{"formula": "cubic tungsten nickel gallium sulfide (W₄NiGaS₈)", "sg": "F-43m, #216", "xc": "DFT (r2SCAN)", "average DOS within approximately ±0.4 eV of the Fermi level [states/eV per atom]": 0.425, "shear modulus (VRH average) [GPa]": 44.06, "E_VRH [GPa]": 119.7, "C11 [GPa]": 187.6, "C12 [GPa]": 116.7, "C44 [GPa]": 50.97}
{"formula": "CuIn5", "sg": "Cmmm", "case": "on the lattice of AgIn5", "xc": "DFT-PBEsol", "average DOS within approximately ±0.2 eV of the Fermi level [states/eV per atom]": 0.433}
{"formula": "orthorhombic B₂PSb", "sg": "Pmc2₁, #26", "xc": "DFT-PBEsol", "remark": "doubtful: the gap is so narrow that the bands may be inverted", "hole effective mass (harmonic mean over directions) [mₑ]": 0.333}
{"formula": "tetragonal Pd-Cu-Sn compound Pd₂CuSn", "sg": "P4/mmm, #123", "xc": "PET-OMat-S (machine-learned potential)", "atomic volume [Å^3/atom]": 16}
{"formula": "orthorhombic Ta-V-Pd compound Ta₄VPd", "sg": "Amm2, #38", "xc": "SOGGA", "atomic volume [Å^3/atom]": 16}
{"formula": "tetragonal Ga₄C₂SSe", "sg": "I-4, #82", "case": "at the lattice parameters of Al₄C₂SSe", "xc": "DFT-PBEsol", "conduction-band effective mass [mₑ]": 0.31}
{"formula": "MgCrGaO4", "sg": "Imma", "xc": "MACE-MPA-0 (machine-learned potential)", "remark": "not the ground state", "lowest ω_opt(Γ) (< 0 if imaginary) [1/cm]": 186.2}
{"formula": "trigonal V₂W₂SSe₇", "sg": "P3m1, #156", "xc": "DFT (LDA)", "average DOS within approximately ±0.4 eV of the Fermi level [states/eV per atom]": 0.398, "spin polarization near the Fermi level [%]": -6.52, "maximum local spin moment [μ_B]": 0.561}
{"formula": "rhombohedral Ge₄Si₃", "sg": "R3m, #160", "xc": "DFT-PBEsol", "atomic volume [Å^3/atom]": 22}
{"formula": "trigonal cesium mercury thallium chloride (CsHgTlCl₆)", "sg": "P312, #149", "xc": "TASK", "calculated minimum direct energy gap [eV]": 3.043}
{"formula": "trigonal zirconium molybdenum chromium nitride (ZrMo₂CrN₄)", "sg": "P3m1, #156", "xc": "MACE-MPA-0 (machine-learned potential)", "shear modulus (VRH average) [GPa]": 135.0, "E_VRH [GPa]": 351.4, "C11 [GPa]": 427.4, "C12 [GPa]": 165.8, "C13 [GPa]": 232.8, "C33 [GPa]": 598.7}
{"formula": "tetragonal Y-Ru-Pb compound Y₃Ru₂Pb", "sg": "P4/mmm, #123", "xc": "PET-OMat-S (machine-learned potential)", "C44 [GPa]": 30.12, "ν (Hill average)": 0.318, "vL (polycrystal) [km/s]": 3.814, "transverse acoustic velocity vT in polycrystalline form [km/s]": 1.969, "elastic-constant Debye temperature TD [K]": 231.3}
{"formula": "rhombohedral Ga₃In₅N₄As₄", "sg": "R3m, #160", "xc": "DFT (r2SCAN)", "mass density [g/cm^3]": 6.011, "mean NN distance [Å]": 2.248, "a [Å]": 3.793, "c lattice constant [Å]": 75.78, "mean distance d_avg of the 4 nearest atoms from the N site [Å]": 2.227}
{"formula": "rhombohedral molybdenum niobium vanadium carbide (MoNbV₂C₃)", "sg": "R3m, #160", "xc": "HSE12s", "average DOS within approximately ±0.2 eV of the Fermi level [states/eV per atom]": 0.410}
{"formula": "monoclinic ordered Sr₀.₅Ca₁.₅Ge₃", "sg": "Pm, #6", "xc": "hybrid DFT (HSE06)", "average DOS within approximately ±0.2 eV of the Fermi level [states/eV per atom]": 0.130}
{"formula": "La2Ni3", "sg": "P-3m1", "xc": "DFT-PBEsol", "mass density [g/cm^3]": 6.930, "mean NN distance [Å]": 2.485, "a [Å]": 4.058, "c lattice constant [Å]": 7.625, "mean first-shell distance ⟨R⟩ for the La site [Å]": 2.631}
{"formula": "BaSiF6", "sg": "R-3", "case": "on the lattice of SrSiF6", "xc": "DFT-PBEsol", "remark": "doubtful", "hole effective mass (harmonic mean over directions) [mₑ]": 4.486}
{"formula": "orthorhombic Ta-Nb-Ru compound Ta₃Nb₂Ru₃", "sg": "Cmmm, #65", "xc": "PET-OMat-S (machine-learned potential)", "remark": "without LO-TO splitting", "highest optical phonon frequency at Γ [1/cm]": 221}
{"formula": "orthorhombic vanadium gallium nitride (V₃GaN)", "sg": "Cmcm, #63", "xc": "DFT-PBEsol", "average DOS within approximately ±0.2 eV of the Fermi level [states/eV per atom]": 0.833}
{"formula": "trigonal Mn-Fe-Pt compound Mn₂FePt₉", "sg": "P-3m1, #164", "xc": "DFT (r2SCAN)", "atomic volume [Å^3/atom]": 15}
{"formula": "Pt2PdSe6", "sg": "P-31m", "case": "P-31m order with 33% unlike pairs", "xc": "r²SCAN+D3(BJ)", "average DOS within approximately ±0.4 eV of the Fermi level [states/eV per atom]": 0.289, "energy per atom referenced to the P-31m-ordered phase with 67% unlike pairs [meV atom⁻¹]": 3.611}
{"formula": "Cu2RhCo4Ni", "sg": "P4/mmm", "xc": "r²SCAN+SOC", "average DOS within approximately ±0.2 eV of the Fermi level [states/eV per atom]": 0.950, "maximum local spin moment [μ_B]": 1.970, "largest absolute orbital contribution to an atom's magnetic moment [μ_B]": 0.082}
{"formula": "monoclinic Pd-Zn compound Pd₅Zn", "sg": "C2/m, #12", "xc": "DFT-PBEsol", "atomic volume [Å^3/atom]": 14}
{"formula": "orthorhombic lead selenide (Pb₃Se₄)", "sg": "Pbam, #55", "xc": "MACE-MPA-0 (machine-learned potential)", "remark": "without LO-TO splitting", "highest optical phonon frequency at Γ [1/cm]": 149}